Computed values

DFT-LDA predicts that monoclinic ordered ZrMo0.5W0.5Si (C2/m) has a D(E) averaged from about 0.4 eV below to about 0.4 eV above E_F of 0.536 states/eV per atom. HSE06 hybrid DFT predicts that monoclinic BaSbAs2 (C2/m) has a D(E) averaged from about 0.4 eV below to about 0.4 eV above E_F of 0.043 states/eV per atom. HSE06 hybrid DFT gives a neutral interstitial H atom in monoclinic Ge9C (Cm) (30-atom supercell) a D(E) averaged from about 0.4 eV below to about 0.4 eV above E_F of 0.098 states/eV per atom. HSE12s gives a neutral Sc self-interstitial in rhombohedral Sc3Ge2 (R-3) (30-atom supercell) a D(E) averaged from about 0.4 eV below to about 0.4 eV above E_F of 0.579 states/eV per atom. HSE06 hybrid DFT predicts that a neutral Co interstitial in SrCo4O8 (R-3m) (26-atom cell) has a D(E) averaged from about 0.4 eV below to about 0.4 eV above E_F of 0.181 states/eV per atom, a spin polarization near E_F of -3.18 %, a net magnetic moment of the simulation cell (spin only) of 4.89 Bohr magnetons and a largest local spin magnetic moment μ_spin of 2.599 Bohr magnetons. vdW-DF-C09 gives monoclinic SrPdPO5 (C2/c) (remark: doubtful: a missing or small moment may come from starting with too little spin, or none) a D(E) averaged from about 0.4 eV below to about 0.4 eV above E_F of 0.520 states/eV per atom. r2SCAN+rVV10 gives Pd3CuSe6 (R3) a D(E) averaged from about 0.4 eV below to about 0.4 eV above E_F of 0.417 states/eV per atom. HSE06 hybrid DFT predicts that a neutral Ir interstitial in SrIr2Si2 (I4/mmm) (25-atom cell) has a D(E) averaged from about 0.4 eV below to about 0.4 eV above E_F of 0.188 states/eV per atom. DFT (PBEsol) predicts that RhCo2NiAg2 (P1) has a D(E) averaged from about 0.4 eV below to about 0.4 eV above E_F of 1.053 states/eV per atom, a spin polarization near E_F of -54.08 % and a largest local spin magnetic moment μ_spin of 1.860 Bohr magnetons. r2SCAN meta-GGA predicts that hexagonal LaPt4Pd (P6/mmm) has a D(E) averaged from about 0.4 eV below to about 0.4 eV above E_F of 0.638 states/eV per atom, a Hill-averaged shear modulus G_H of 74.31 GPa, a Young's modulus (Voigt–Reuss–Hill average) of 196.5 GPa, an elastic stiffness constant C11 of 274.6 GPa, an elastic stiffness constant C12 of 139.5 GPa and an elastic stiffness constant C13 of 124.9 GPa. r2SCAN+D3(BJ)-ATM predicts that rhombohedral CuAgIrBr6 (R3) has a D(E) averaged from about 0.4 eV below to about 0.4 eV above E_F of 0.625 states/eV per atom, a spin polarization near E_F of -40.41 % and a largest local spin magnetic moment μ_spin of 0.387 Bohr magnetons. HISS gives a neutral Hf vacancy in HfTiN (P3m1) (27-atom cell) a D(E) averaged from about 0.4 eV below to about 0.4 eV above E_F of 0.478 states/eV per atom.